First-principles data

C54 TiSi2 (Fddd), (001) surface, 8.6 Å film; WC (remark: doubtful: it includes the strain energy of another functional's geometry); surface energy 2.12 J/m2
MoGe2 (Pnma), (001) surface, 12.8 Å film; GGA-PBEsol; surface energy 2.44 J/m2
lautite (AsCuS), (0 1 0) slab, 5.7 Å film; PET-MAD-S 1.6 (machine-learned potential); surface energy 0.51 J/m2
CuNi (No. 12), (0 0 1) slab, 12.6 Å film; AM05 (remark: doubtful: it includes the strain energy of another functional's geometry); surface energy 2.51 J/m2
AlCu$_3$ (No. 59), (1 0 0) slab, 6.4 Å film; PBEsol+D3(BJ) (remark: doubtful: it includes the strain energy of another functional's geometry); surface energy 2.48 J/m2
wurtzite GaP (P63mc), (10-10) surface, 6.6 Å film; r²SCAN; surface energy 0.76 J/m2; vs lab value: GaP (zinc-blende, F-43m): surface energy = 1.9 J/m² ((110) face)
N$_2$NbTa (No. 44), (1 0 0) slab, 4.4 Å film; PET-OMat-S (machine-learned potential); surface energy 2.65 J/m2
B2 CsI, (1 1 0) slab, 6.6 Å film; PBE+rVV10L (remark: doubtful: it includes the strain energy of another functional's geometry); surface energy 0.17 J/m2
B2 NiAl (Pm-3m), (110) surface, 6.1 Å film; GGA-PBE; surface energy 1.57 J/m2
2H-AlP, (11$\bar{2}$0) slab, 5.8 Å film; AM05; surface energy 0.92 J/m2
cubic Si$_2$Sr, (0 0 1) slab, 6.5 Å film; SevenNet-0 (machine-learned potential); surface energy 0.50 J/m2
Hf2ZrTa3N6 (P-62m), (10-10) surface, 4.6 Å film; PET-OMat-S (machine-learned potential); surface energy 2.16 J/m2
fluorite-type Al$_2$Cu (No. 225), (1 1 0) slab, 16.4 Å film; PET-OMat-S (machine-learned potential); surface energy 1.27 J/m2
rock-salt PSc, (0 0 1) slab, 15.9 Å film; GGA-PBE; surface energy 0.75 J/m2
AsKNa$_2$O$_4$ (No. 121), (1 0 0) slab, 11.5 Å film; DFT-LDA (remark: doubtful: it includes the strain energy of another functional's geometry); surface energy 0.67 J/m2
CHfMoN (No. 156), (11$\bar{2}$0) slab, 5.9 Å film; DFT-LDA (remark: doubtful: it includes the strain energy of another functional's geometry); surface energy 3.20 J/m2
HgTe$_2$Zn (No. 160), (11$\bar{2}$0) slab, 6.7 Å film; GGA-PBE (remark: doubtful: it includes the strain energy of another functional's geometry); surface energy 0.21 J/m2
B2 AlRu, (1 1 0) slab, 8.4 Å film; WC (remark: doubtful: it includes the strain energy of another functional's geometry); surface energy 2.48 J/m2
Al$_2$AsSb (No. 115), (1 0 0) slab, 14.8 Å film; PET-MAD-S 1.6 (machine-learned potential); surface energy 0.71 J/m2
CsCl-type AuLu, (1 1 0) slab, 12.3 Å film; GGA-PBEsol; surface energy 1.19 J/m2
LiO$_2$Sc (No. 92), (0 0 1) slab, 9.9 Å film; rigid-ion Morse (force field); surface energy 1.32 J/m2
SeTl (No. 140), (1 0 1) slab, 7.8 Å film; PET-OMAD-S (machine-learned potential); surface energy 0.39 J/m2
hexagonal CdTe, (10$\bar{1}$0) slab, 8.1 Å film; WC (remark: doubtful: it includes the strain energy of another functional's geometry); surface energy 0.22 J/m2
AuSe (No. 12), (0 1 0) slab, 3.7 Å film; DFT-LDA; surface energy 0.84 J/m2
Mg2SnS3 (Immm), (010) surface, 5.5 Å film; optB86b-vdW (remark: doubtful: it includes the strain energy of another functional's geometry); surface energy 0.33 J/m2
AgAu$_2$Sn (No. 63), (1 1 0) slab, 10.2 Å film; optB86b-vdW (remark: doubtful: it includes the strain energy of another functional's geometry); surface energy 0.89 J/m2
Al$_2$CoRu (No. 123), (1 1 0) slab, 8.2 Å film; PW91 (remark: doubtful: it includes the strain energy of another functional's geometry); surface energy 2.27 J/m2
InPb$_4$Te$_5$ (No. 139), (1 0 0) slab, 9.0 Å film; GGA-PBE (remark: doubtful: it includes the strain energy of another functional's geometry); surface energy 0.20 J/m2
HfZrCN (R3m), (11-20) surface, 4.9 Å film; GGA-PBEsol; surface energy 3.51 J/m2
C$_2$GeSi (No. 160), (11$\bar{2}$0) slab, 6.4 Å film; GGA-PBE; surface energy 1.76 J/m2
CrO$_4$Ta (No. 109), (1 1 0) slab, 9.3 Å film; GGA-PBE (remark: doubtful: it includes the strain energy of another functional's geometry); surface energy 1.13 J/m2
MgO$_5$Zn$_4$ (No. 139), (1 1 0) slab, 6.4 Å film; r2SCAN+D3(BJ)-ATM (remark: doubtful: it includes the strain energy of another functional's geometry); surface energy 1.06 J/m2